DFT results

With r2SCAN+rVV10, we obtain for Ga2TaNb2S6 (R32) an electric field gradient V_zz at S of 2.69 ×10²¹ V/m², a S quadrupolar asymmetry parameter η_Q of 0.59, an absolute value of eQV_zz/h at the sulfur nucleus of 4.52 MHz and a max. NQR freq. (S) of 2.39 MHz.
Calculations on triclinic magnesium molybdenum sulfide MgMo3S4 (P-1, no. 2) with r2SCAN shifted to the HSE06 gap yield a RI at 589 nm (vibration direction 41° from b) of 4.13, a n(589 nm) at 40° from c of 4.32 and a principal refractive index at 589 nm (47° from a) of 4.74.
Calculations on monoclinic rubidium cerium yttrium sulfide Rb2CeY2S6 (C2/m, no. 12) with r2SCAN+rVV10 yield an electric field gradient V_zz at Rb of -5.41 ×10²¹ V/m², a Rb quadrupolar asymmetry parameter η_Q of 0.04, an absolute value of eQV_zz/h at the rubidium nucleus of 17.5 MHz, a max. NQR freq. (Rb) of 8.74 MHz, an electric field gradient V_zz at Ce of 7.19 ×10²¹ V/m² and a Ce quadrupolar asymmetry parameter η_Q of 0.07.
With r2SCAN+rVV10, we obtain for triclinic C4H13NO6P2Zn (P-1, no. 2) a C11 of 44.4 GPa, a C12 of 14.0 GPa, a C13 of 16.0 GPa, a C22 of 52.4 GPa, a C23 of 31.3 GPa and a C33 of 39.3 GPa.